1. gas-phase reaction GeEtCl3 → GeCl3 + Et: CCSD(T)//PBE0-D3(BJ) BDE at 298 K 328.8 kJ mol⁻¹
2. interstitial oxygen near the interface between amorphous Al2O3 and the underlying amorphous InGa3Zn2O8, amorphous Al2O3 layer, 2.9 Å away from interface 2, bonded to 4 aluminum atom(s) when the charge is +2 and 3 when it is -2: DFT-r2SCAN (remark: one site in one model; the glass itself may hold the carrier; the same calculation in HSE06 missed its lab check) thermodynamic transition level ε(0/-2) relative to the valence band maximum of amorphous InGa3Zn2O8 1.04 eV
3. ordinary Si–O bond in the vicinity of the interface of amorphous La2O3 on amorphous SiO2, 2.7 Å into the amorphous SiO2 from interface 1, total charge 0, reaction: Si-O + a free H atom → Si• + H-O: LC-ωPBE (remark: one path at one site in one model; an end point may not be fully relaxed; may include a change elsewhere in the stack; more than one step, with one saddle converged; the path dips below its end; not checked against measurements) reverse reaction barrier 0.27 eV
4. ionizing collision of an electron with a free ScCl2Br molecule producing ScClBr + Cl⁺ + 2e: r2SCAN-D4//ωB97X-D3(BJ) (remark: not checked against measurements) thermodynamic threshold energy at 0 K 18.28 eV
5. TiO2:N,H (rutile, 1 N_O + 1 H_i in 16 f.u.), energetically most favorable arrangement found, stress-free monoclinic cell (Cm), referred to ideal rutile axes with a ≤ b: DFT-PBEsol (remark: the same calculation in r2SCAN+rVV10 missed its lab check; the rutile cell can't hold a distortion that may lower it; the cell is polar, so this may be a frozen ferroelectric's response; undoped rutile TiO2 comes out much too soft) soft phonon frequency for polarization along a 57 cm-1, wavenumber of the soft transverse optical phonon polarised along b 57 cm-1, c-axis soft-mode frequency 69 cm-1, soft-mode fraction of the ionic dielectric tensor component ε_ion,aa 0.12, soft-mode fraction of the ionic dielectric constant along b 0.14, relative contribution of the soft mode to the lattice dielectric constant along c 0.33
6. a-GaZnO (Ga:Zn = 1:5), O atom (bonded to 1 Ga and 3 Zn; 2.95 Å from the defect) at an O vacancy (charge 0; the missing O was bonded to 2 Ga and 1 Zn; nearest metals Ga at 1.4 Å, Ga at 1.6 Å, Zn at 1.7 Å, Zn at 3.3 Å and Zn at 3.4 Å): HSE06 on r2SCAN geometries (remark: such values missed their lab check; a learned potential made the glass) ¹⁷O C_Q -3.27 MHz
7. reaction Ir(cyclo[CCHCHCHCH])* → Ir* + cyclo[CCHCHCHCH]* on Si-terminated IrSi(011) (axes b < a < c): optB88-vdW//rev-vdW-DF2 (remark: this method puts whole depositions too far uphill) reaction energy with each species adsorbed separately 1.08 eV
8. bare anatase TiO2(101), ordered monolayer of the thiol C2H6S (R-SH → RS* + H*, R = ethyl, H* on a surface anion), 2.58 molecules per nm², 1 per cell: BEEF-vdW on rev-vdW-DF2 geometries (remark: not checked against measurements; protons moved, so the layer isn't quite the equation's product) energy of reaction per attached molecule starting from the unfunctionalised substrate and the gas (negative if downhill) -0.68 eV
9. Ru at the coincidence interface of Cu(111) with Ti(0001), most stable interstitial site, one solute atom per 0.66 nm², matched at 4:3 surface cells, rotated by 30°, Ti strained by -0.6% and -0.6%: DFT-r2SCAN (remark: not checked against measurements; an idealized interface, with no sites tried inside the Ti) segregation energy relative to a substitutional site in bulk Cu (negative = favorable segregation) 0.44 eV
10. hydroxylated monoclinic HfO2(-111), with 2.3 terminal OH and 2.3 bridging OH per nm², Hf atom (in C3H8HfN; bonded to N, and to 3 O of the surface) of the adsorbed product of the step O-H* + (O)2Hf(NEtMe)2* → (O)3Hf(NEtMe)* + HNEtMe (earlier: Hf(NEtMe)4 binds at O-H and loses NEtMe as HNEtMe, then the grafted group loses NEtMe as HNEtMe to another O-H), coverage 0.76 per nm²: HSE06 ΔSCF on r2SCAN+rVV10 geometries (remark: its lab check passed, but had no case like this; the product may have lower forms; less sure for a transition metal in a compound) XPS chemical shift of Hf 4f7/2 from the substrate component -0.44 eV
11. gaseous SnH2(tBu), name: (tert-butyl)dihydridotin: ωB97X-D3(BJ) zero-point energy 3.643 eV
12. Ru at the Σ5 (210)[001] symmetric tilt grain boundary in fcc Ir, substituting on the most compressed Ir site, one solute atom per 0.83 nm²: DFT-r2SCAN (remark: this method missed its lab check) segregation energy relative to a substitutional site in bulk Ir (negative = favorable segregation) 0.01 eV
13. Pd2Si in No. 189, anti-site disordering, long-range order parameter S = 0.50, with 1 fully ordered and 0 fully disordered: DFT-PBEsol (remark: the lattice partly rebuilt itself on relaxing; a cell changed shape, which a film might not allow) mass density 9.23 g cm⁻³, volume change relative to the perfect crystal with the same number of lattice sites (uncertainty at least 0.5 percentage points) 4.1 %
14. a free-standing (111) film of 5 cation layers cut from polar orthorhombic (Pca21) ZrO2, polar axis c, with 1 × (NH2⁻ added on the positive face and H⁺ added on the negative face) per 46 Å² cell: r2SCAN+rVV10 (remark: not checked against measurements) layer-averaged bond length for cation layer 1 (layer 1 at the positive polar face) 2.154 Å, layer-averaged bond length for cation layer 2 (layer 1 at the positive polar face) 2.148 Å, layer-averaged bond length for cation layer 3 (layer 1 at the positive polar face) 2.148 Å, layer-averaged bond length for cation layer 4 (layer 1 at the positive polar face) 2.147 Å, layer-averaged bond length for cation layer 5 (layer 1 at the positive polar face) 2.125 Å
15. amorphous Ga-Zn oxide (Ga:Zn = 2:1), O atom (bonded to 2 Ga and 1 Zn; 3.17 Å from the defect) at interstitial H (charge +1; as a hydroxyl; nearest metals Zn at 2.2 Å, Zn at 2.4 Å, Zn at 2.5 Å, Ga at 2.7 Å and Zn at 2.9 Å): LAK on r2SCAN geometries (remark: such values missed their lab check; a learned potential made the glass) ¹⁷O C_Q 5.40 MHz
16. homonuclear pair of neutral osmium atoms in isolation, energetically most favorable electronic state identified: scalar-relativistic r2SCAN energy of the next electron configuration found above the lowest at 1.6 Å separation 0.33 eV, energy of the next electron configuration found above the lowest at 1.8 Å separation 0.22 eV, energy of the next electron configuration found above the lowest at 2 Å separation 0.30 eV
17. van der Waals stack of two oppositely oriented HfS2 monolayers in the AbC AcB arrangement, bottom-up stacking notation, uppercase anions, clamped-ion calculation in an external out-of-plane field D/ε0 (up is positive): HSE06 on r2SCAN+rVV10 geometries (remark: not checked against measurements) frozen-ion polarizability normal to the layers per area divided by the vacuum permittivity ε_0 (slope of potential jump vs. field) 9.19 Å
18. SiF4 on Si-terminated RhSi(011) in the MnP structure, indexed with b < a < c: rev-vdW-DF2 (remark: this method missed its lab check on binding energies) Gibbs adsorption energy within the harmonic approximation at 200 °C and 10 Pa 0.84 eV, Gibbs adsorption energy within the harmonic approximation at 300 °C and 10 Pa 1.05 eV, Gibbs adsorption energy within the harmonic approximation at 400 °C and 10 Pa 1.25 eV
19. neutral Ga atom interacting with a neutral Hf atom in vacuum, energetically most favorable electronic state identified: scalar-relativistic r2SCAN energy of the next electron configuration found above the lowest at 2 Å separation 0.13 eV, energy of the next electron configuration found above the lowest at 2.2 Å separation 0.01 eV, energy of the next electron configuration found above the lowest at 2.4 Å separation 0.03 eV
20. neutral Si atom interacting with a neutral Ir atom in vacuum, pair energy minus the sum of the isolated-atom energies, lowest state found: scalar-relativistic LDA (remark: not checked against measurements; lacks spin-orbit coupling, which matters here) pair potential V(r) at r = 0.9 Å 185.0 eV, pair potential V(r) at r = 1 Å 113.5 eV, pair potential V(r) at r = 1.1 Å 68.23 eV, pair potential V(r) at r = 1.2 Å 40.23 eV, pair potential V(r) at r = 1.3 Å 22.64 eV, pair potential V(r) at r = 1.4 Å 11.38 eV
21. alpha-Al2O3, point defect La_Al, charge +1, spin 1/2, about C1 symmetry, nucleus: O with 4 Al at 1.88 to 2.22 Å and 1 O at 2.08 Å, with the most spin: PBEsol on HSE06 geometries ¹⁷O hyperfine coupling (Axx + Ayy + Azz)/3 -34.1 MHz, A_dip(¹⁷O) (A∥ = A_iso + 2A_dip) -60.9 MHz, ¹⁷O quadrupolar coupling constant CQ -5.20 MHz, atomic spin population (Voronoi partitioning) 0.379 electrons
22. I-loss channel forming HfOI⁻ in DEA to gaseous HfOI2: CCSD(T)//ωB97X-D3(BJ) (remark: not checked against measurements) thermodynamic threshold energy at 0 K 1.37 eV
23. elementary step HN(CH3)2* → N(CH3)2* + H* at the Hf/N-terminated (100) surface of HfN: harmonic transition-state theory on r2SCAN+rVV10//rev-vdW-DF2 (remark: the same calculation in rev-vdW-DF2 missed its lab check on barriers; the program warned about an electronic state) base-10 logarithm of the forward reaction rate constant in s⁻¹ at 200 °C 5.1, base-10 logarithm of the forward reaction rate constant in s⁻¹ at 300 °C 6.5, base-10 logarithm of the forward reaction rate constant in s⁻¹ at 400 °C 7.5, lg(k_rev/s⁻¹) at 300 °C, site-normalised, unit coverages -2.8, log₁₀ of the surface reaction probability per collision from the gas phase at 300 °C 0.0
24. reaction Ru(C6H6)(chd)* → Ru(cyclo[CCHCHCHCHCH])(chd)* + H* on Ru(0001) precovered with 1.3 C6H6 per nm², 1.59 nm² cell, chd: 1,3-cyclohexadiene: rev-vdW-DF2 (remark: this method puts whole depositions too far uphill) reaction energy with each species adsorbed separately -2.45 eV
25. a-GaZnO (Ga:Zn = 1:1), Zn atom (bonded to 4 O at 1.87 to 2.10 Å), sample 2, generated by quenching, no defect introduced: r2SCAN with semicore states (remark: such values missed their lab check; a learned potential made the glass) ⁶⁷Zn quadrupole coupling C_Q (eQV_zz/h) -32.5 MHz
26. the gas-phase dissociative electron attachment e⁻ + GaH2(NHMe) → GaH2 + NHMe⁻: CCSD(T)//ωB97X-D3(BJ) (remark: not checked against measurements) thermodynamic threshold energy at 0 K 3.34 eV
27. a vacancy of Al paired with O in place of N at the 180° domain wall on (11-20) in wurtzite AlN, the armchair inversion boundary, charge -2, defect at (0.333, 0.667, 0) and (-0.333, 0.333, 0) of the non-polar parent's cell, one defect per 107 Å² of wall, wall moving held flat: r2SCAN+rVV10 (remark: not checked against measurements; uncorrected for its images' field, which can attract the wall) maximum cumulative energy rise as the domain wall passes the defect, easier direction 2.446 eV, maximum cumulative energy rise as the domain wall passes the defect, harder direction 2.530 eV
28. the gas-phase reaction TaCl4(NH2) → TaCl4 + NH2: a collision-limit estimate on r2SCAN-D4//PBE0-D3(BJ) (remark: not checked against measurements) maximum possible log10 k∞ at 200 °C, k∞ in s⁻¹ -19.5, maximum possible log10 k∞ at 300 °C, k∞ in s⁻¹ -12.9, maximum possible log10 k∞ at 400 °C, k∞ in s⁻¹ -8.3
29. oxygen vacancy (V_O) close to the interface between amorphous HfO2 and amorphous In3GaZn2O8, 1.2 Å into the amorphous In3GaZn2O8 from interface 1, total charge 0, reaction: the O vacancy + H2 → 2 H on its cations: DFT-HSE06 (remark: one path at one site in one model; not checked against measurements) energy change from the isolated neutral site and gaseous H2 to the initial state 0.40 eV, transition-state energy relative to the isolated neutral site and gas-phase H2 1.49 eV, ΔEFS vs. neutral site + H2(g) -0.05 eV
30. densified SiO2 glass, one He atom, single-cell bottleneck in a ring containing 8 silicon and 8 oxygen atoms, center-to-nearest-atom distance 1.96 Å in the pristine glass, closest approach 2.23 Å between He and O: PBE0-D3(BJ) on r2SCAN+rVV10 geometries (remark: not checked against measurements; the glass is a bond-switching model) activation energy for permeation, from the gas phase to the top of the easiest path through the glass 0.31 eV, diffusion barrier (highest point on the lowest-barrier path through the glass, relative to the lowest-energy site) 0.36 eV
31. pristine Mo(110), reaction ZnEt2 → C4H9Zn* + H* (by C-H scission; ZnEt2 = diethylzinc), lateral cell area: 1.12 nm²: rev-vdW-DF2//r2SCAN+rVV10 (remark: r2SCAN+rVV10 missed its lab check on barriers) activation barrier relative to the adsorbed state 0.26 eV, saddle-point energy relative to the isolated reactants -1.42 eV
32. dimerized Si(100) (2×1) with a monolayer of Cl, one on each dimer atom, surface Si atom (bonded to Cl and 2 Si, and to F of the adsorbate; 1.7 Å below the adsorbate-free surface's top heavy atom; one of 2 alike) beside reacted F2 (split into 2 × F (on Si)), adsorbate coverage of 0.85 per nm²: r2SCAN ΔSCF on r2SCAN+rVV10 geometries (remark: other products may be lower) Si 2p3/2 BE (vs. E_vac of the adsorbate-free surface, one-point calibration to experiment) 106.90 eV, XPS chemical shift of Si 2p3/2 from the substrate component 1.97 eV, Si 2p3/2 initial-state shift vs. the substrate line 1.33 eV, ΔBE_final(Si 2p3/2) vs. substrate peak 0.64 eV